{"formula": "an O vacancy with added H near the interface of amorphous SiO2 on β-Ga2O3(-201)", "case": "1.0 Å into the β-Ga2O3 from interface 1", "xc": "HISS", "remark": "one site in one model; a nearby site is lower; a lower state of another sort isn't counted; the passivant doesn't stay bonded at the defect; the defect moves or rebonds away from this site; not checked against measurements", "binding energy with respect to atomic H (positive = exothermic binding), q = +2 → +2 [eV]": 4.05}
{"formula": "amorphous In-Ga oxide (In:Ga = 1:5)", "case": "O atom (bonded to 1 In and 2 Ga; 2.85 Å from the defect) at an O vacancy holding one H (charge -1; as H on metal; the missing O was bonded to 1 In and 2 Ga; nearest metals In at 1.9 Å, Ga at 2.0 Å, Ga at 2.8 Å, Ga at 3.5 Å and Ga at 3.6 Å)", "xc": "r2SCAN", "remark": "such values missed their lab check; a learned potential made the glass; it may ionize in a larger cell; metals trap two of the electrons, and in HSE06 such forms are almost never as stable as charge +1", "¹⁷O quadrupolar coupling constant C_Q [MHz]": 4.71, "electric-field-gradient (EFG) asymmetry η": 0.17}
{"formula": "the first intermediate in the aqueous cleavage of the Si-N bond of Si(NHSiH3)3-NH2 (a cluster model of silicon nitride) by NH2O⁻", "case": "3 further explicit waters, etchant at 1 mol/L, associative path; at this point: adduct", "xc": "ωB97M-V/SMD//B3LYP-D4", "Si–N(leaving group) Wiberg bond index": 0.68}
{"formula": "loss of SiH3 from adsorbed SiH3CH3, giving CH3* and SiH3*, on Si-terminated CoSi2(111) already carrying 1.8 PF3 per nm²", "case": "simulation cell of 1.12 nm² in the surface plane", "xc": "RPBE//rev-vdW-DF2", "remark": "the reactant is unbound in this method, so this means little", "activation energy (E_a) relative to the adsorbed reactant state [eV]": 1.91}
{"formula": "amorphous indium-gallium oxide (2:1 In:Ga)", "case": "Ga atom (bonded to 4 O at 1.81 to 1.87 Å), defect-free, melt-quenched sample 5", "xc": "HSE06 on r2SCAN geometries", "remark": "such values missed their lab check; a learned potential made the glass", "⁷¹Ga quadrupole coupling C_Q (eQV_zz/h) [MHz]": -23.1}
{"formula": "amorphous indium-zinc oxide (1:2 In:Zn)", "case": "O atom (bonded to 3 In and 1 Zn; 3.78 Å from the defect) at an O vacancy (charge +2; the missing O was bonded to 2 In and 2 Zn; nearest metals Zn at 2.1 Å, Zn at 2.3 Å, In at 2.4 Å, In at 2.4 Å and Zn at 2.8 Å)", "xc": "r2SCAN", "remark": "such values missed their lab check; a learned potential made the glass; includes a lasting rearrangement of the glass; the sign means little, as η is near 1", "¹⁷O quadrupolar coupling constant C_Q [MHz]": -2.69, "electric-field-gradient (EFG) asymmetry η": 0.98}
{"formula": "β-ZrF4(100) with one extra ZrF4 unit", "case": "reaction Zr(HCOO)3* + F* → ZrF(HCOO)3(g) at the added Zr atom (originally bonded to 6 F), lateral cell area of 1.54 nm²", "xc": "RPBE//r2SCAN+rVV10", "remark": "not checked against measurements", "energy change on desorption of the etch product [eV]": 0.48}
{"formula": "the aqueous cleavage of the Si-O bond of Si(OSiH3)F2-OSiH3 (a cluster model of SiO2) by H3PO4", "case": "1 further explicit water, etchant at 1 mol/L, associative path", "xc": "ωB97M-V/SMD//B3LYP-D4", "remark": "this method missed its lab check", "electronic complexation energy (reactant complex minus separated reactants) [kJ mol⁻¹]": -42.5, "electronic energy of TS1 (Si–O bond formation) relative to the isolated reactants [kJ mol⁻¹]": -30.7, "electronic energy of the adduct intermediate relative to the separated reactants [kJ mol⁻¹]": -37.9, "electronic energy of the second transition state (Si–O bond breaking with hydrogen transfer) with respect to the isolated reactants [kJ mol⁻¹]": -3.1, "electronic energy ΔE of the product complex referenced to the free reactants [kJ mol⁻¹]": -27.8}
{"formula": "amorphous indium-zinc oxide (1:3 In:Zn)", "case": "Zn atom (bonded to 4 O; 2.67 Å from the defect) at interstitial H (charge -1; as H on metal; nearest metals Zn at 1.6 Å, Zn at 1.7 Å, Zn at 2.7 Å, In at 2.9 Å and Zn at 3.2 Å)", "xc": "r2SCAN", "remark": "such values missed their lab check; a learned potential made the glass; usually not the lowest form at this charge; includes a lasting rearrangement of the glass", "C_Q (e²qQ/h) of ⁶⁷Zn [MHz]": -7.9, "electric-field-gradient (EFG) asymmetry η": 0.71}
{"formula": "wurtzite AlN", "sg": "P63mc", "case": "Os on Al's site, net spin 2 μB at charge -1 and 3 μB at charge -2", "xc": "r2SCAN + one-dimensional multiphonon theory with HSE06 coupling", "remark": "the carrier changes its orbital on the way; one vibration describes it poorly; such values missed their lab check badly, and real capture can be far faster", "direct nonradiative multiphonon electron capture cross section at T = 300 K, initial charge state -1 [cm²]": 4.9e-17}
{"formula": "Zr(NEtMe)4 adsorbed on bare GaAs(110)", "case": "coverage 0.55 per nm², intact", "xc": "HSE06-D3//r2SCAN+rVV10", "remark": "the same calculation in r2SCAN+rVV10 missed its lab check", "E_ads (negative for stable adsorption) [eV]": -2.39}
{"formula": "OH-terminated amorphous InGaZnO4 (6.9 OH nm⁻²)", "case": "band of the O-H stretch of hydrogen-bonded OH bonded to Si (one mode per cell) at the reacting site after the step O-SiH3* + H2O → O-SiH2(OH)* + H2 (earlier: SiH3(NiPr2) binds at O-H and loses NiPr2 as HNiPr2), lateral cell size 1.2 nm²", "xc": "r2SCAN+rVV10", "remark": "such values missed their lab check in r2SCAN+rVV10; one small patch, and a learned potential made the glass; the product may have lower forms", "wave number (harmonic) [cm-1]": 3064, "ω_harm (D in place of H) [cm-1]": 2238}
{"formula": "homogeneous gas reaction SiCl(CH3)3 + SiCl3 → Si(CH3)3 + SiCl4 (abstraction route)", "xc": "ωB97X-D3(BJ)", "activation entropy at 298 K and 1 bar relative to the separated reactants on the doublet surface [J/(mol K)]": -166.1, "zero-point vibrational energy contribution to the enthalpy of activation from separated reactants along the doublet path [kJ mol⁻¹]": 2.8}
{"formula": "Y on Ti's site in amorphous Ti42Si8N50", "case": "mean over sites", "xc": "r2SCAN", "remark": "a learned potential made the glass", "Bader charge of Y [e]": 1.86, "QTAIM atomic volume of Y [Å³]": 12.8, "m_Y [Bohr magnetons]": 0, "separation of the yttrium atom from its closest neighbor [Å]": 2.22}
{"formula": "Ru segregant at the N-terminated Mo(110)/TiN(111) coincidence interface", "case": "Γ = 1/0.98 atoms/nm², 14:13 interface supercell, twisted by 0.8°, TiN lattice strained 0.2% and -2.7%", "xc": "RPBE", "remark": "the same calculation in r2SCAN missed its lab check; an idealized interface, with no sites tried inside the TiN; the fracture surfaces are metastable", "change in ideal work of separation per segregant atom, Rice-Wang thermodynamic model, segregant on the TiN fracture surface (negative if embrittling) [eV]": 0.52}
{"formula": "wurtzite AlN co-doped with Be (25% of cation sites) and Hf (25% of cation sites)", "case": "fully relaxed, one Al24Be12Hf12N48 SQS, uniform switching through the layered hexagonal (P6_3/mmc) structure", "xc": "r2SCAN+rVV10", "mean anion–cation relative displacement [Å]": 0.980, "average dynamical charge per anion along the switching path [e]": -2.90}